{"formula": "SmTbNBr₃", "sg": "#12", "xc": "r2SCAN+rVV10", "heat of formation [eV per atom]": -2.13}
{"formula": "Sc₄Pd₇Ga₆", "sg": "#229", "xc": "DFT (r2SCAN)", "n(Ga 4p) per atom summed over filled states": 2.3, "band center ε_4p − EF of occupied Ga states [eV]": -2.93}
{"formula": "RaSr₂P₂", "sg": "#164", "xc": "r2SCAN+rVV10", "effective mass of electrons [m₀]": 0.73}
{"formula": "Sc₃Pt", "sg": "#62", "xc": "DFT (r2SCAN)", "net magnetization [μB per atom]": 0.00}
{"formula": "TlV₅S₈", "sg": "#8", "xc": "DFT (r2SCAN)", "total spin magnetic moment with spin-orbit coupling [μB per formula unit]": 2.00}
{"formula": "La2GeSi2", "sg": "C2/m", "xc": "DFT (r2SCAN)", "λ at the reflectance dip [nm]": 420, "R at the reflectance dip [%]": 44}
{"formula": "Sc3CrS6", "sg": "R-3", "xc": "DFT (r2SCAN)", "B/G": 1.53, "speed of sound (longitudinal) [km/s]": 6.49, "shear-wave speed cs [km/s]": 3.83, "vm [km/s]": 4.25, "Debye temperature [K]": 464, "κph,min [W/m·K]": 1.1}
{"formula": "InRuI6", "sg": "C2", "xc": "hybrid DFT (HSE06)", "calculated E_gap [eV]": 1.36}